r2SCAN+rVV10 shifted to the HSE06 gap predicts that C₁₇H₁₇N₃O₄ [P1] has a refractive index at 589 nm in a direction 8° from the b axis of 1.55, a refractive index at 589 nm for light polarized at 38° to a of 1.94 and a refractive index at 589 nm for light polarized at 55° to a of 2.08.

r2SCAN shifted to the HSE06 gap gives CsIrTaO₆ [Imma] a n (E ∥ a, λ = 589 nm) of 2.92, a n (E ∥ b, λ = 589 nm) of 2.61 and a c-axis refractive index at 589 nm of 2.77.

r2SCAN+rVV10 shifted to the HSE06 gap gives RbAgBr6 [P-1] an index of refraction at 589 nm for light polarized 53° from the c-axis of 1.76, a refractive index at 589 nm in a direction 34° from the b axis of 1.87 and an index of refraction at 589 nm for light polarized 37° from the c-axis of 3.87.

r2SCAN+U shifted to the HSE06 gap predicts that Ca2CoF6 [P21/c] has an index of refraction at 589 nm for light polarized 7° from the c-axis of 1.46, a n (E ∥ b, λ = 589 nm) of 1.48 and a refractive index at 589 nm nearly normal to the bc plane of 1.48.

r2SCAN shifted to the HSE06 gap predicts that CaScO(AsO4) [C2/c] has a refractive index at 589 nm nearly normal to the bc plane of 1.77, a n (E ∥ b, λ = 589 nm) of 1.84 and an index of refraction at 589 nm for light polarized 4° from the c-axis of 1.90.

r2SCAN shifted to the HSE06 gap gives Ho₃GaS₆ [Cmc2₁] a n (E ∥ a, λ = 589 nm) of 2.57, a n (E ∥ b, λ = 589 nm) of 2.51 and a c-axis refractive index at 589 nm of 2.57.

r2SCAN+rVV10 shifted to the HSE06 gap gives K₂NaRhCl₆ [P3̄m1] a RI at 589 nm (polarization ⊥ c) of 1.80 and a c-axis refractive index at 589 nm of 1.79.

r2SCAN shifted to the HSE06 gap gives HgZn(AsO4)(OH) [Pnma] a n (E ∥ a, λ = 589 nm) of 1.90, a n (E ∥ b, λ = 589 nm) of 1.90 and a c-axis refractive index at 589 nm of 2.00.

r2SCAN+rVV10 shifted to the HSE06 gap predicts that Cs₂K₂TiO₄ [I4̄2m] has a RI at 589 nm (polarization ⊥ c) of 1.66 and a c-axis refractive index at 589 nm of 1.70.

r2SCAN+rVV10 shifted to the HSE06 gap predicts that BaYGaS₄ [P2₁/m] has a n (E ∥ b, λ = 589 nm) of 2.39, a refractive index at 589 nm for light polarized at 51° to a of 2.41 and an index of refraction at 589 nm for light polarized 33° from the c-axis of 2.47.

r2SCAN+rVV10 shifted to the HSE06 gap predicts that C₁₀H₁₀BiN₁₁ [Cmc2₁] has a n (E ∥ a, λ = 589 nm) of 2.15, a n (E ∥ b, λ = 589 nm) of 1.90 and a c-axis refractive index at 589 nm of 1.87.

r2SCAN+rVV10 shifted to the HSE06 gap gives CsRbSiTeSeS [C2/m] a n (E ∥ b, λ = 589 nm) of 1.98, a refractive index at 589 nm for light polarized at 50° to a of 2.13 and an index of refraction at 589 nm for light polarized 12° from the c-axis of 2.26.

r2SCAN+U shifted to the HSE06 gap predicts that NaTiP₂O₇ [P2₁/c] has a c-axis refractive index at 589 nm of 1.64, a n (E ∥ b, λ = 589 nm) of 1.65 and a refractive index at 589 nm normal to the bc plane of 1.69.

r2SCAN+rVV10 shifted to the HSE06 gap gives C₃₂H₂₄N₂O₁₄Rh₂ [P1̄] an index of refraction at 589 nm for light polarized 31° from the c-axis of 1.75, a refractive index at 589 nm in a direction 36° from the b axis of 1.77 and a refractive index at 589 nm for light polarized at 5° to a of 2.11.

r2SCAN+rVV10 shifted to the HSE06 gap gives CsAlH [R3̄m] a RI at 589 nm (polarization ⊥ c) of 2.72 and a c-axis refractive index at 589 nm of 2.62.

r2SCAN+rVV10 shifted to the HSE06 gap predicts that ZrTiS₄ [C2/m] has a refractive index at 589 nm normal to the bc plane of 3.68, a n (E ∥ b, λ = 589 nm) of 4.19 and a c-axis refractive index at 589 nm of 4.26.